DFT results

Formula; Space group; Theory; Result
(0001)-oriented Cu7Y2 surface; R-3m; r²SCAN; workfunction 3.0 eV
Bi2In2Te5; P-3m1; rev-vdW-DF2; volume per atom 33 Å^3/atom
SnGe4Te4Se; R3m; HSE; calculated band gap Eg 0.8 eV
GaO40Sc15Sr16; Cm; r²SCAN; volume per atom 14 Å^3/atom